Task: estimate the r²SCAN-D4//ωB97X-D3(BJ) result for dissociative electron ionisation of an isolated SeOBr molecule giving neutral SeO, Br⁺ and 2 outgoing electrons (remark: not checked against measurements).
Answer: reaction threshold energy from thermochemistry at 0 K 13.77 eV

Q: What does r²SCAN-D4//ωB97X-D3(BJ) give for the dissociation of an isolated YF<sub>3</sub> molecule into YF<sub>2</sub> and F⁻ upon capture of a free electron (remark: not checked against measurements)?
A: The reaction threshold energy from thermochemistry at 0 K is 3.35 eV.